rVV10 gives a 2D sheet of HfPt2S6 (space group R-3, #148) (2-layer slab) a conduction-band effective mass of 0.99 m_0.

HSE06 hybrid DFT predicts that BeSiAs2 (space group Pmn2_1, #31) has a conduction-band effective mass of 0.32 m_0.

HSE06 hybrid DFT gives CsAgTeCl6 (space group P312, #149) (remark: doubtful) a conduction-band effective mass of 1.61 m_0.

r2SCAN meta-GGA predicts that FrK2NbO4 (space group I-42m, #121) has a conduction-band effective mass of 0.52 m_0.